| Crystal | Space group | System | Theory | Remark | Result |
|---|---|---|---|---|---|
| Co3Si2Ge2 | Cm | - | HSE | - | formation energy 0.0 eV/atom |
| (001)-oriented triclinic NaO$_{4}$S surface | P$\bar{1}$ | 5.8 Å film | GGA-PBEsol | - | CBM depth below vacuum 3.2 eV |
| In12C2PN3 | P1 | - | r²SCAN | - | volume per atom 18 Å³/atom |
| HfWTi2O8 | - | (100) film, about 10 Å thick ({100} on the underlying tetragonal axes), with Se for the outermost O | HSE | - | calculated band gap 0.0 eV |
| rhombohedral GeInSbTe$_{4}$ | R3m | nanosheet, 2 layers | r2SCAN+rVV10 | - | energy of cleavage 0.4 J m⁻² |
| (001)-oriented monoclinic Au$_{5}$Zn$_{2}$ surface | C2/c | 7.3 Å film | r²SCAN | - | WF 4.9 eV |
| triclinic CSi$_{8}$Sn | P1 | - | r²SCAN | - | a-axis length 3.744 angstrom; lattice parameter b 5.349 angstrom; unit cell dimension c 10.06 angstrom |
| HfZrCN | P3m1 | (11-20) surface, 8.0 Å film | optB88-vdW | - | WF 3.8 eV |
| (100)-oriented tetragonal AgIn$_{8}$ surface | I4/mmm | 14.7 Å film | HSE | doubtful: it includes the strain energy of another functional's geometry | E$_{surf}$ 0.4 J m⁻² |
| (110)-oriented cubic AlMn$_{2}$W surface | Fm$\bar{3}$m | 4.1 Å film | GGA-PBEsol | - | E$_{surf}$ 2.8 J m⁻² |
| monoclinic AsGaNa | C2/m | neutral Ga vacancy, 36-atom cell, from the pure elements | SevenNet-0 (machine-learned potential) | - | E$_{form}$ 1.3 eV |
| monoclinic CoGe$_{4}$NiRu$_{2}$ | Cm | - | HSE | - | calculated band gap 0.0 eV |